hcp Re [P63/mmc] was studied in PBEsol, where its lattice constant a equals 2.748 Å and its length of lattice vector c equals 4.450 Å. Measurements on Re (P63/mmc) find a = 2.76, c = 4.45 Å (hcp (A3), 298 K).
Pb substituting for Ti in ZrTi2N3 [I4/mmm] (1 in 10) was studied in r2SCAN, where its lattice constant a equals 3.146 Å, its length of lattice vector c equals 13.31 Å, its average nearest-neighbor distance at the 6-coordinate dopant site equals 2.413 Å and its lattice volume change on a per-atom basis equals 4.627 %.